Computed values

* a-InGaZnO₄ at a low density of 4.75 g/cm³, O atom (bonded to 2 In and 1 Ga; 3.35 Å from the defect) at interstitial H (charge +1; as a hydroxyl; nearest metals Ga at 2.3 Å, Ga at 2.6 Å, In at 2.7 Å, Ga at 2.9 Å and Ga at 3.1 Å): DFT (r2SCAN) (remark: such values missed their lab check; a learned potential made the glass; includes a lasting rearrangement of the glass) quadrupole coupling C_Q of ¹⁷O 6.15 MHz, field-gradient asymmetry η 0.35